Calculated properties

Task: estimate the SG4 result for the tetragonal V6Ga2C (101) surface in #139 (t_film = 17.6 Å).
Answer: density of states within about 0.2 eV of the Fermi energy 0.849 states/eV per atom

Q: What does DFT-r2SCAN give for orthorhombic NaLiRa2Ag2As4 in #21?
A: The mean nearest-neighbour (NN) distance of sodium for a coordination number of 4 is 2.865 Å.

Q: What does DFT-PBEsol give for the (11-20) surface of SrCa2Zn2Si2 in R-3m (4.2 Å film)?
A: The WF is 3.06 eV.

Experimentally, bulk InP (F-43m) has a band gap of 1.34 eV (298 K).
Task: estimate the GW (G₀W₀@PBEsol) result for the (110) surface of zinc-blende InP in F-43m (14.5 Å film).
Answer: calculated energy gap 1.63 eV

Q: What does DFT-r2SCAN give for rhombohedral Ti17PbO18 in #160?
A: The density of states within about 0.4 eV of the Fermi energy is 0.208 states/eV per atom.

Q: What does DFT-HSE06 give for the (100) surface of AgHg2BSe4 in I-4 (11.5 Å film) (remark: doubtful: it includes the strain energy of another functional's geometry)?
A: The surface energy is 0.39 J m⁻².

Q: What does DFT-PBEsol give for monoclinic WCo4Rh4 in #8?
A: The total magnetic moment per atom is 0.61 μ_B/atom.

Task: estimate the SOGGA result for the hexagonal Sc3Pt2Sn3 (10-10) surface in #189 (t_film = 12.8 Å) (remark: doubtful: it includes the strain energy of another functional's geometry).
Answer: surface energy 1.63 J m⁻²

Q: What does r2SCAN+SOC give for the orthorhombic SnPtS2Te2 (110) surface in #44 (t_film = 10.8 Å)?
A: The electron affinity (EA) is 4.93 eV.

Task: estimate the RPA@r2SCAN result for cubic Ni6In2N in #225.
Answer: E_f -0.10 eV/atom

Q: What does DFT-HSE06 give for a neutral nitrogen vacancy (V_N) (site 2 of 3) in orthorhombic HfTi7N4 in #44 (cell size N_atoms = 36)?
A: The density of states within about 0.4 eV of the Fermi energy is 0.390 states/eV per atom.

Q: What does r2SCAN+rVV10 give for the (10-10) surface of VIrGa in P-62m (6.2 Å film)?
A: The spin polarization ratio near the Fermi energy is 23.87 % and the largest single-site spin moment (m_max) is 2.013 μ_B.